{"formula": "ordered Sc0.6In0.4N", "sg": "Immm", "xc": "r2SCAN+SOC", "V/N [Å^3/atom]": 11.9}
{"formula": "MnWCaP2", "sg": "I-4m2", "xc": "r2SCAN meta-GGA", "remark": "doubtful: it relaxed to a cell whose proportions differ from the given one's by over 8%", "V/N [Å^3/atom]": 17.8}